- Ni2RuFeY4 [I4/mmm, No. 139], -2.25% biaxial strain in the (110) plane: PBEsol lowest optical phonon at the zone centre (negative if imaginary) 85.75 cm⁻¹
- Mg$_2$V$_3$O$_8$ [P6$_3$mc]: r²SCAN (remark: doubtful: the cells may differ in a second way, such as a distortion that only some of them made, so their differences needn't come from the stated change) lowest optical phonon at the zone centre (negative if imaginary) -182.3 cm⁻¹
- Ta$_4$Au [Fmmm]: HSE06 lowest optical phonon at the zone centre (negative if imaginary) 34.35 cm⁻¹
- SrMgAg$_5$ [I-4m2], +1.5% uniaxial strain along [001], other dimensions held: PBEsol lowest optical phonon at the zone centre (negative if imaginary) 64.76 cm⁻¹